Calculated properties

Q: What does r²SCAN give for a (110) film of V5Cr3 (about 8 Å thick, with Fe for the outermost Cr)?
A: The DOS near EF (about ±0.2 eV) is 0.978 states/eV per atom.

Q: What does MVS give for TiVW [P4/nmm]?
A: The DOS near EF (about ±0.2 eV) is 1.279 states/eV per atom.